DFT results

| Crystal | Symmetry | Case | Functional | net magnetization [μB/atom] |
|---|---|---|---|---|
| Li2VFeS4 | No. 12 | - | PBEsol | 0.24 |
| CdMnPI | No. 8 | - | PBEsol | 0.00 |
| NiCO3 | R-3c | +0.5% biaxial strain in the (0001) plane | mBJ | 0.00 |
| CoPdAgIn | No. 216 | 4 GPa | PBEsol | 0.39 |
| Mn6AgZnN2 | No. 123 | uniaxial [110] strain of +3% | WC | 0.99 |
| BaGdGe | No. 62 | - | PBE+U | 2.66 |
| Co2CuSn | F-43m | at 1.5 GPa | PBEsol | 0.61 |
| KCr3As5O19 | No. 8 | - | PBE+U | 0.21 |
| VAsCl | - | isolated sheet, same cell size and shape as VAsBr | LDA | 0.33 |
| Mn4AuZn3 | P4/mmm | - | LDA (VWN) | 1.67 |
| Ni3Al2O6 | No. 58 | - | PBE+U | 0.00 |
| CoAu2Ag | No. 12 | uniaxial [100] strain of +1.6% | revPBE | 0.44 |